{"formula": "AgSn4", "sg": "C2/m", "case": "neutral Sn monovacancy (V_Sn), 30-atom cell", "xc": "PBEsol", "density of states within about 0.4 eV of the Fermi energy [states/eV per atom]": 0.453}
{"formula": "KCuH2", "sg": "C2/m", "xc": "HISS", "calculated band gap Eg [eV]": 2.64}